Calculated properties

RbK2TbV2O8 (P-3m1, No. 164) by r2SCAN+rVV10 -> modulus of elasticity in shear 31 GPa, tensile modulus 77 GPa
Lu3ZnN (Pm-3m, No. 221) by r²SCAN -> modulus of elasticity in shear 80 GPa, tensile modulus 190 GPa
Pd4Ga (I4/m, No. 87) by GGA-PBE -> modulus of elasticity in shear 27.3 GPa, tensile modulus 77 GPa
Li4Mn3O8 (R-3m, No. 166) by r2SCAN+U -> modulus of elasticity in shear 61 GPa, tensile modulus 155 GPa
CsP2O4N (Cm) by r²SCAN -> modulus of elasticity in shear 25 GPa, tensile modulus 63 GPa
W4Co3B2 (Cmmm, No. 65) by r²SCAN -> modulus of elasticity in shear 134 GPa, tensile modulus 347 GPa
TlHgInTe4 (I-4, No. 82) by r2SCAN+rVV10 -> modulus of elasticity in shear 14 GPa, tensile modulus 36 GPa
Na2(OH)I (P2_1/m, No. 11) by GGA-PBE -> modulus of elasticity in shear 2.9 GPa, tensile modulus 8 GPa
FeBe3 (I4/mmm, No. 139) by r²SCAN -> modulus of elasticity in shear 112 GPa, tensile modulus 268 GPa
OsPS (P2_1/c, No. 14) by r²SCAN -> modulus of elasticity in shear 134 GPa, tensile modulus 326 GPa
CsCuCdS2 (Cmme) by r2SCAN+rVV10 -> modulus of elasticity in shear 12 GPa, tensile modulus 31 GPa
CaCu2 (P6/mmm, No. 191) by r²SCAN -> modulus of elasticity in shear 25 GPa, tensile modulus 67 GPa